Crystal  Symmetry  Theory  ⟨ωp⟩ [eV]
SbTe₂  P-3m1, trigonal  r2SCAN+D4, from the Fermi surface  4.54
Na₂Ga₇Ge  P-4m2, tetragonal  r2SCAN, from the Fermi surface  4.98
CsSn2Bi2  I4/mmm  r2SCAN+rVV10, from the Fermi surface  4.58
Sc₃SiN  Cmcm, orthorhombic  r2SCAN, from the Fermi surface  3.43